r2SCAN meta-GGA gives the (111) facet of cubic potassium hexafluorogermanate (14.2 Å thick film) an electron affinity of 1.18 eV.
BEEF-vdW gives a cadmium-for-palladium substitution (Cd_Pd) in Pd₃In [Pm-3m, no. 221] (site fraction 1/24) (remark: doubtful: it includes the strain energy of another functional's geometry) a substitution energy of -0.42 eV.